Ti2HfMoC4 [C2/m], under biaxial strain of -0.75% in the (001) plane by DFT (PBEsol) => electronic DOS in a window of about ±0.2 eV centered on the Fermi energy 0.326 states/eV per atom, energy relative to the unstrained structure 2.402 meV/atom, average in-plane normal stress (+ tensile, − compressive) -4.892 GPa
Mn2NiMoO6 [R3], at 2 gigapascals by DFT (PBEsol) (remark: doubtful) => electronic DOS in a window of about ±0.2 eV centered on the Fermi energy 0.593 states/eV per atom, spin polarization near the Fermi level 12.54 %, maximum local spin moment 3.324 μB
BaNiPb3 [I4mm] by TM => electronic DOS in a window of about ±0.2 eV centered on the Fermi energy 0.402 states/eV per atom
YSc2GaC [P4/mmm], lattice parameters set to YSc2AlC values by DFT (r2SCAN) => electronic DOS in a window of about ±0.2 eV centered on the Fermi energy 0.152 states/eV per atom, Hill-averaged shear modulus G_H 79.18 GPa, Young's modulus (Voigt–Reuss–Hill average) 183.7 GPa, elastic stiffness coefficient c11 204.6 GPa, elastic stiffness coefficient c12 42.81 GPa, elastic stiffness coefficient c13 26.14 GPa
CaTiRhP2 [I-4m2], lattice parameters set to CaMnRhP2 values by DFT (PBEsol) => electronic DOS in a window of about ±0.2 eV centered on the Fermi energy 0.895 states/eV per atom
CdAsP [C2] by DFT (r2SCAN) => electronic DOS in a window of about ±0.2 eV centered on the Fermi energy 0.283 states/eV per atom
Li8Sn [I4/mmm] by hybrid DFT (HSE06) => electronic DOS in a window of about ±0.2 eV centered on the Fermi energy 0.278 states/eV per atom
RuNiPt6 [I4/mmm] by DFT (PBEsol) => electronic DOS in a window of about ±0.2 eV centered on the Fermi energy 1.527 states/eV per atom
Cs2CrBr6 [Fm-3m], +3% uniaxial strain along [110] by r2SCAN+SOC => electronic DOS in a window of about ±0.2 eV centered on the Fermi energy 1.403 states/eV per atom, maximum local spin moment 2.913 μB, magnitude of the largest atomic orbital magnetic moment 0.047 μB
LaYAl2 [Amm2] by vdW-DF-cx => electronic DOS in a window of about ±0.2 eV centered on the Fermi energy 1.038 states/eV per atom, average electron speed at the Fermi level 2.798 10⁵ m/s
TaIr2 [Fd-3m], lattice parameters set to TaCo2 values by vdW-DF-cx => electronic DOS in a window of about ±0.2 eV centered on the Fermi energy 0.849 states/eV per atom
Ti3Fe4Ga [P4/mmm], under biaxial strain of +4.5% in the (001) plane by DFT (r2SCAN) => electronic DOS in a window of about ±0.2 eV centered on the Fermi energy 0.566 states/eV per atom, energy relative to the unstrained structure 60.69 meV/atom, average in-plane normal stress (+ tensile, − compressive) 16.77 GPa
Hf5C4O [R-3m] by OFR2 => electronic DOS in a window of about ±0.2 eV centered on the Fermi energy 0.273 states/eV per atom
Cu2Se3 [Immm] by DFT (PBEsol) => electronic DOS in a window of about ±0.2 eV centered on the Fermi energy 0.330 states/eV per atom
TiV2CrN4 [Cmmm] by DFT (r2SCAN) => electronic DOS in a window of about ±0.2 eV centered on the Fermi energy 0.612 states/eV per atom, spin polarization near the Fermi level 45.34 %, maximum local spin moment 2.734 μB
ScIr2In [Fm-3m] by r2SCAN+SOC => electronic DOS in a window of about ±0.2 eV centered on the Fermi energy 0.179 states/eV per atom
YNi2Ge [P63/mmc] by DFT (r2SCAN) => electronic DOS in a window of about ±0.2 eV centered on the Fermi energy 0.603 states/eV per atom
Mo3Au5 [Cmmm] by MS1 => electronic DOS in a window of about ±0.2 eV centered on the Fermi energy 0.945 states/eV per atom
Cr3Ir4 [I4/mmm] by DFT (PBEsol) => electronic DOS in a window of about ±0.2 eV centered on the Fermi energy 0.941 states/eV per atom
Co3Ni4 [R3], sheared by +1.5% between the [1-100] and [0001] axes by OFR2 => electronic DOS in a window of about ±0.2 eV centered on the Fermi energy 1.074 states/eV per atom, spin polarization near the Fermi level -72.15 %, maximum local spin moment 1.701 μB
NbCu3 [Fm-3m] by TM => electronic DOS in a window of about ±0.2 eV centered on the Fermi energy 0.372 states/eV per atom, average electron speed at the Fermi level 4.049 10⁵ m/s
TiNb2Mn3 [P4/mmm], +1.2% uniaxial deformation along [001] by DFT (r2SCAN) => electronic DOS in a window of about ±0.2 eV centered on the Fermi energy 0.528 states/eV per atom, spin polarization near the Fermi level -47.18 %, maximum local spin moment 0.576 μB, energy relative to the unstrained structure 2.132 meV/atom, stress along the uniaxial loading direction (positive for tension) 3.906 GPa
ScPdGa [P63/mmc] by DFT (PBEsol) => electronic DOS in a window of about ±0.2 eV centered on the Fermi energy 0.452 states/eV per atom, Hill-averaged shear modulus G_H 51.53 GPa, Young's modulus (Voigt–Reuss–Hill average) 135.1 GPa, total-energy difference E − E_Pnma 6.92 meV/atom, Poisson's ratio (Hill) 0.311, longitudinal sound speed in the polycrystalline material 5.063 km/s
Hf2Ni4ZnAl [P-3m1] by optB88-vdW => electronic DOS in a window of about ±0.2 eV centered on the Fermi energy 0.651 states/eV per atom
LiHf3O6 [Cm] by AM05 => electronic DOS in a window of about ±0.2 eV centered on the Fermi energy 0.340 states/eV per atom
NbMo3CN3 [P3m1] by OFR2 => electronic DOS in a window of about ±0.2 eV centered on the Fermi energy 0.332 states/eV per atom
Sc4LiZnGa2 [P4/mmm] by r2SCAN-L => electronic DOS in a window of about ±0.2 eV centered on the Fermi energy 0.667 states/eV per atom
CaLa2Zn6 [P6/mmm] by optB88-vdW => electronic DOS in a window of about ±0.2 eV centered on the Fermi energy 0.723 states/eV per atom
NiGe [P63/mmc] by DFT (LDA) => electronic DOS in a window of about ±0.2 eV centered on the Fermi energy 0.482 states/eV per atom, average electron speed at the Fermi level 6.747 10⁵ m/s
LaPtPb2Si [I4mm], +1.2% uniaxial deformation along [110] by hybrid DFT (HSE06) => electronic DOS in a window of about ±0.2 eV centered on the Fermi energy 0.257 states/eV per atom
Au5GaP [P4/mmm] by PBEsol+SOC => electronic DOS in a window of about ±0.2 eV centered on the Fermi energy 0.350 states/eV per atom
Mg2CoCuO6 [R3], lattice parameters set to Mg2IrCuO6 values by optPBE-vdW => electronic DOS in a window of about ±0.2 eV centered on the Fermi energy 0.765 states/eV per atom, spin polarization near the Fermi level -13.61 %, maximum local spin moment 1.177 μB